Simulation summary

Compound & Space group & Case & Method & Remark & Result & experiment \\
\hline
Pm6BiO12 & R-3, rhombohedral & - & r2SCAN & 4f moments left out & net magnetization 0.1 μ_B/atom & - \\
YNiSi2 & Cmcm, orthorhombic & (100) face, no spin & r2SCAN & - & surface energy 1.7 J/m^2 & - \\
Sc5Ge2Bi2 & Cmce & - & r2SCAN & - & D_calc 6.38 g cm⁻³; formation energy ΔEcp relative to the most competing phases -8 meV per atom; cohesive energy Ec 4.51 eV atom⁻¹; density of states at the Fermi level 0.67 per eV per atom & - \\
TlCl2 & I4_1/a, tetragonal & (112) face & r2SCAN & - & surface energy 0.1 J/m^2 & - \\
La2ZnTiO6 (lanthanum zinc titanate) & P2_1/c, monoclinic & (11-3) face & PBEsol & - & surface energy 1.0 J/m^2 & - \\
Hf2Zn3 & Cmcm & - & r2SCAN & - & intermediate-to-maximum principal plasma frequency ratio 0.77; total solar absorptance of a smooth, flat surface 46 %; light transmittance τv of a layer of thickness 10 nm under daylight illumination 36 %; plasmonic quality factor −ε1/ε2 at 633 nm 0.08; R(633 nm) 48 %; polarised reflectance contrast ΔR at 633 nm 12 points & - \\
Sr2ZnGe2O7 & P-421m & - & r2SCAN, harmonic & - & lowest Γ-point optical phonon frequency (r2SCAN, negative if imaginary) 62 cm⁻¹; highest optical phonon frequency at the Gamma point calculated with r2SCAN without LO/TO splitting 853 cm⁻¹; r2SCAN frequency of the softest cell-doubling mode (imaginary shown as negative) 41 cm⁻¹; max. imag. phonon freq. (r2SCAN, listed as negative, 0 if none) 0 cm⁻¹; highest r2SCAN phonon frequency 863 cm⁻¹; centre of gravity of the r²SCAN vibrational density of states 343 cm⁻¹ & - \\
YRu3B2 & P6/mmm, hexagonal & - & r2SCAN & - & net magnetization 0.0 μ_B/atom & - \\
Cr2C (dichromium carbide) & P-31m, trigonal & - & r2SCAN & - & calculated energy band gap 0.0 eV & - \\
Gd2GeO5 & P2_1/c, monoclinic & - & r2SCAN & - & D_calc 7.10 g cm⁻³; formation energy ΔEcp relative to the most competing phases -5 meV per atom; cohesive energy Ec 6.36 eV atom⁻¹ & density 7.07 g/cm³ \\
NiPdF6 & R-3, rhombohedral & - & HSE06 & without scattering by spins & phonon thermal conductivity along a at 300 K from the BTE with HSE06 force constants 9.19 W/(m·K); HSE06-BTE κl ∥ b at 300 K 9.19 W/(m·K); HSE06 lattice thermal conductivity κ_lat in the c direction at 300 K from the phonon Boltzmann equation 12.78 W/(m·K); orientation-averaged phonon thermal conductivity at 300 K excluding phonon-isotope scattering (BTE with the HSE06 hybrid functional) 10.46 W/(m·K); largest principal value of the lattice thermal conductivity tensor at 300 K (HSE06, phonon BTE) 12.78 W/(m·K) & - \\
La2SbO & P4/nmm & - & r2SCAN, from the Fermi surface & - & directionally averaged Drude plasma energy 3.21 eV & - \\
TlBr2 & Pnna & - & a calculation of effective masses (r2SCAN on HSE06's structure, without spin-orbit coupling) & - & vertical energy spacing from the valence band edge to the next band below 0.06 eV & - \\
PdTl2 & I4/mcm, tetragonal & (110) face & r2SCAN & - & work function 3.8 eV & - \\
Li2Ba6Zn & Fmmm, orthorhombic & (010) face & LDA & - & surface energy 0.4 J/m^2 & - \\
wurtzite zinc selenide & - & - & MPB, on r2SCAN+rVV10 with the gap of HSE06 & - & smallest distance between the centers of two waveguides for 1550 nm light 1656 nm & - \\